When the (100) tetragonal O2Zr surface (9.0-Å-thick slab) is calculated with PBE (remark: doubtful: it includes the strain energy of another functional's geometry), the surface energy is 1.37 J/m2. Experiment gives O2Zr (tetragonal, P42/nmc) a mean surface energy of 0.9 J/m² (nanostructure, surface enthalpy, nanocrystalline samples, area from XRD crystallite size, oxide melt solution calorimetry).
We ran r2SCAN on the (110) surface of NbRu2Al (space group Fm-3m) (6.5 Å film) and found that its surface energy is 2.79 J/m2.
When the (110) surface of β-cristobalite SiO2 (space group I-42d) (12.5 Å film) is calculated with revPBE+D3(BJ) (remark: doubtful: it includes the strain energy of another functional's geometry), the surface energy is 1.94 J/m2. Experiment gives SiO2 (amorphous) a mean surface energy of 0.26 J/m² (siloxane (Si-O-Si) surface).
When the (110) surface of zinc-blende ZnS (space group F-43m) (9.5 Å film) is calculated with PBEsol, the surface energy is 0.53 J/m2.
When the (010) surface of TiVO4 (space group Cmmm) (13.2 Å film) is calculated with vdW-DF2 (remark: doubtful: it includes the strain energy of another functional's geometry), the surface energy is 0.42 J/m2.
We ran SevenNet-l3i5 (machine-learned potential) on the (001) surface of baddeleyite-type NbNO (space group P21/c) (7.6 Å film) and found that its surface energy is 1.09 J/m2.
We ran RPBE on the (11-20) AsClMg2 surface (space group R3m, no. 160) (10.9-Å-thick slab) (remark: doubtful: it includes the strain energy of another functional's geometry) and found that its surface energy is -0.07 J/m2.
When the (100) InN4Sc2Y surface (space group I-4m2, no. 119) (11.6-Å-thick slab) is calculated with PBEsol, the surface energy is 1.06 J/m2.